Calculations on H at a subsurface interstitial site of Pd(111) (most favorable subsurface site in the top 2.15 Å for the most weakly adsorbed atom at a coverage of 10.1 H atoms per nm² (6 per supercell), the rest left on the surface) with BEEF-vdW on rescaled rev-vdW-DF2 geometries (remark: the same calculation in rev-vdW-DF2 missed its lab check on pure metals) yield an energy relative to the adsorbed state H* of 0.31 eV.

Calculations on H at a subsurface interstitial site of Ru(101̄0) (most favorable subsurface site in the top 2.15 Å for the most weakly adsorbed atom at a coverage of 10.1 H atoms per nm² (7 per supercell), the rest left on the surface) with r2SCAN+rVV10 on rescaled rev-vdW-DF2 geometries (remark: the same calculation in rev-vdW-DF2 missed its lab check on pure metals) yield an energy relative to the adsorbed state H* of 0.92 eV.

Calculations on subsurface interstitial H under the Rh(100) surface (the most weakly bound atom of an adsorbed layer of 10.4 H atoms/nm² (6 per cell), with the others left on the surface, most stable site up to 2.15 Å deep) with r2SCAN+rVV10 on rescaled rev-vdW-DF2 geometries (remark: the same calculation in rev-vdW-DF2 missed its lab check on pure metals) yield an energy relative to the adsorbed state H* of 0.94 eV.

Calculations on H at a subsurface interstitial site of Al-terminated NiAl(100) (most favorable subsurface site in the top 2.15 Å for the most weakly adsorbed atom at a coverage of 10.6 H atoms per nm² (7 per supercell), the rest left on the surface) with BEEF-vdW on rescaled rev-vdW-DF2 geometries (remark: the same calculation in rev-vdW-DF2 missed its lab check on pure metals) yield an energy relative to the adsorbed state H* of 0.68 eV.

Calculations on interstitial hydrogen in the subsurface region of stepped Ir(211) (11 H* per cell, areal density 15.1 nm⁻², weakest-binding one moved to its minimum-energy site 2.15–4.3 Å under the surface, other H* staying adsorbed) with rev-vdW-DF2 (remark: this method missed its lab check on pure metals) yield an energy relative to the adsorbed state H* of 1.48 eV.